Calculated properties

We ran HSEsol on a sheet of InS (indium monosulfide) (P6̄m2, No. 187) (2-layer slab) and found that its electron affinity χ is 4.5 eV.